- VScP (P4/nmm, #129), (101) facet, V termination above 2 P: r2SCAN E_vac − E_F 3.42 eV
- BaGeTeO6 (P312, #149), Ba-site K, at the allowed chemical potentials that minimize its formation energy: r2SCAN with HSE06 band edges defect formation energy E^f for a mid-gap Fermi level 0.61 eV
- SrSc2S4 (Pnma), Mn on Sc's site, site 4c at 0.08 0.25 0.9: r2SCAN with HSE06 band edges (0/+) CTL above the VBM 0.75 eV, donor ionization energy (0/+) 1.58 eV, acceptor ionization energy (−/0) 1.06 eV, (−/0) CTL below the CBM 1.27 eV
- Ga2GeO4 (Ama2, #40), (100) facet, GeO termination above O and, on the other side, O termination above Ga: r2SCAN averaged surface energy E_surf 0.68 J m-2, bulk CBM minus lowest unoccupied surface-state energy 0.33 eV, isotropic part of the mean tensile surface stress 0.3 N/m
- Mo2MgSi2 (P4/mbm, #127), (110) facet, a half-occupied layer of Mg termination above Mo: r2SCAN E_vac − E_F 3.75 eV
- Sr2Bi2Ti2OF2 (I4/mmm), (101) surface, ending in F over Sr and Sr and, on the other side, ending in TiO over Bi: r2SCAN averaged surface energy E_surf 0.83 J m-2, isotropic part of the mean tensile surface stress 0.8 N/m
- NiNb3Se6 (P6322), (10-10) surface, ending in half a plane of Nb2Se4 over NiNb2Se4: r2SCAN surface energy 1.00 J m-2
- BaSi7P10 (P1), Si on P's site, site 1a at 0.92 0.64 0.17: r2SCAN with HSE06 band edges (remark: further charges may be stable) (−/+) CTL above the VBM 0.90 eV, (−/+) CTL below the CBM 0.48 eV